Calculated properties

Crystal; Case; Method; Remark; Binding energy of occupied level 1 (counted from the highest, with levels of like energy grouped) [eV]; Binding energy of occupied level 2 (counted from the highest, with levels of like energy grouped) [eV]; Binding energy of occupied level 3 (counted from the highest, with levels of like energy grouped) [eV]; Binding energy of occupied level 4 (counted from the highest, with levels of like energy grouped) [eV]; Binding energy of occupied level 5 (counted from the highest, with levels of like energy grouped) [eV]; Binding energy of occupied level 6 (counted from the highest, with levels of like energy grouped) [eV]
gaseous SiH3(iPr); name: isopropylsilane; G0W0@ωB97X-D3(BJ)//ωB97X-D3(BJ); -; 10.7; 12.1; 12.5; 12.7; 13.9; 14.4
gaseous Cu(OMe); name: methoxocopper; G0W0@ωB97X-D3(BJ)//ωB97X-D3(BJ); not checked against measurements; 8.7; 10.2; 10.8; 11.1; 13.8; 14.4